Ta5Ru6Sn (P2/m)
functional: r2SCAN
formation energy: -0.37 eV/atom

B₁₃C₃N₁₂ (P3̄m1)
functional: r2SCANh
formation energy: -1.17 eV/atom

ScCu₂Si₂ (I4/mmm)
functional: LDA
formation energy: -0.57 eV/atom

Bi2Hf46O94(O2) (Imm2)
functional: r2SCAN
formation energy: -3.62 eV/atom

Cu2CdSnSe2S2 (C2)
functional: HSE06
formation energy: -0.52 eV/atom

BeAu₂O₃(OH)F (P2₁/m)
functional: r2SCAN+rVV10
formation energy: -1.16 eV/atom

Hf₂O₃S (P2₁/c)
functional: r2SCAN
formation energy: -3.23 eV/atom

Zn₃Be₈GaTe₁₂ (P1)
functional: r2SCANh
formation energy: -0.47 eV/atom

Sr₃Zr₄Zn₁₀ (P6̄m2)
functional: r2SCAN+rVV10
formation energy: -0.31 eV/atom

Sr₃Cl₂F₄ (I4/mmm)
functional: r2SCAN
formation energy: -3.82 eV/atom

Zn4P6ON12 (I-43m)
functional: r2SCAN
formation energy: -0.69 eV/atom

Cs2MgI4 (I4/mmm)
functional: r2SCAN+rVV10
formation energy: -1.54 eV/atom

Ag2S3 (Fdd2)
functional: r2SCAN+rVV10
formation energy: 0.02 eV/atom

TaPd₄PtAu₄ (Cmmm)
functional: r2SCAN
formation energy: -0.32 eV/atom

Fe₂VO₄(AsO₄) (Pmmn)
functional: r2SCAN+U
formation energy: -1.80 eV/atom

LaRu₂C₂ (Fddd)
functional: r2SCAN
formation energy: -0.20 eV/atom

Fe₄AlSi₃ (P4/mmm)
functional: r2SCAN
formation energy: -0.29 eV/atom

MgZnBeTe₃ (Cc)
functional: HSEsol
formation energy: -0.68 eV/atom

BeAl2ThN4 (I-42m)
functional: r2SCAN
formation energy: -1.24 eV/atom

Y₄CoIr₃Al₄ (Pm)
functional: r2SCAN
formation energy: -0.84 eV/atom

BaRh4Al4 (P4/mmm)
functional: r2SCAN
formation energy: -0.85 eV/atom

NaBaLaWO₆ (Pc)
functional: HSE06
formation energy: -2.74 eV/atom

RhGeP (Pmn2₁)
functional: r2SCAN
formation energy: -0.51 eV/atom

bismuth orthoborate (BiBO₃) (P2₁/c)
functional: r2SCAN
formation energy: -1.94 eV/atom